DFT results

Formula  System  Functional  Remark  Total energy referenced to the bulk monoclinic (P21/c) crystal and isolated H2O molecules at T = 0 K [meV per cation]
vacuum-separated HfO2 (101) slab containing 5 cation planes and constructed from the tetragonal structure (space group P42/nmc)  orientation given for a 3.6 × 3.6 × 5.2 Å bulk cell, each surface carrying 5 adsorbed H2O per 45 Å²  PBEsol on r2SCAN+rVV10 geometries  not checked against measurements; it may have no barrier to the lower form; only metastable  -40.3